| compound | space group | system | functional | result |
|---|---|---|---|---|
| Ge<sub>3</sub>ZnS<sub>4</sub> | R-3m | - | r2SCAN | V/N 18.8 A^3/atom |
| manganese cobalt germanide (MnCoGe) | P6<sub>3</sub>/mmc | -2.25% [11-20] uniaxial strain | SOGGA | calculated band-gap energy 0.00 eV |
| magnesium zinc chloride (MgZn<sub>2</sub>Cl<sub>6</sub>) | C2/m | biaxially strained by -2.25% in the (001) plane | r2SCAN | calculated direct band gap 5.251 eV |
| Cu<sub>2</sub>MnGeS<sub>4</sub> | I-42m | biaxially strained by -1% in the (001) plane | r2SCAN | V/N 18.8 A^3/atom |
| Dy<sub>3</sub>Li<sub>3</sub>Si<sub>2</sub>Ge | P-62m | fixed Dy<sub>3</sub>Ag<sub>3</sub>Si<sub>2</sub>Ge cell | HSE06 | calculated band-gap energy 0.00 eV |
| Mg<sub>2</sub>Zn<sub>3</sub>S<sub>2</sub>Te<sub>3</sub> | R3m | -1% [1-100] uniaxial strain | PBEsol | hole conductivity effective mass (directional harmonic mean) 0.279 mₑ; E<sub>strained</sub> − E<sub>unstrained</sub> 0.478 meV atom⁻¹; uniaxial stress (+ tensile, − compressive) -0.574 GPa |
| beta-gallium selenide | P6<sub>3</sub>/mmc | +1% [0001] uniaxial strain | SevenNet-0+D3(BJ) (machine-learned potential) | E<sub>strained</sub> − E<sub>unstrained</sub> 0.304 meV atom⁻¹; uniaxial stress (+ tensile, − compressive) 0.383 GPa |
| Ti-Nb-Mn compound TiNb<sub>2</sub>Mn<sub>3</sub> | P4/mmm | +3.6% [001] uniaxial strain | vdW-DF | net magnetic moment μ 0.04 μ_B/atom |